Computed values

La$_{17}$GdCu$_{6}$O$_{36}$ (C2/m), (100)-oriented surface; r2SCAN+U; specific surface energy: 1.00 J/m²
SbTe$_{5}$ (C222$_{1}$); r2SCAN+D4; cell volume per atom: 35.8 Å³ per atom
BaTaN$_{2}$ (P4/nmm); r2SCAN+rVV10; net magnetization: 0.00 μB/atom
CaPdBi (Pnma); r2SCAN meta-GGA; net magnetization: 0.00 μB/atom